Computed values

## Na2MnV2S6 (C2/m)
HSE06 results
theoretical band gap: 0.18 eV

## CeDy2S6Tl3 (C2/m, #12)
HSE06 results
remark: 4f levels left out
theoretical band gap: 2.28 eV

## Rb6Si10O23 (P-62m)
HSE06 results
theoretical band gap: 5.76 eV

## GeNi2Sr (Pmmn, #59)
r2SCAN results
theoretical band gap: 0.00 eV

## C8H11BF4N6O2 (P-1)
r2SCAN+rVV10 results
theoretical band gap: 3.25 eV

## Cd3Se4Zn (P-43m, #215)
HSE06 results
theoretical band gap: 1.70 eV

## Ba3GeO5 (P-43m, #215)
HSE06 results
theoretical band gap: 3.86 eV

## K2PbCu(NO2)6 (Fmmm)
HSE06 results
theoretical band gap: 2.15 eV